DFT results

When Mg at the Σ9 (114)[1-10] symmetric tilt grain boundary in bcc W (1.17 solute atoms per nm²) is calculated with DFT-r2SCAN (remark: this method missed its lab check), the min. E_seg, E(most stable segregation site) − E(most stable site in bulk W) is -1.36 eV.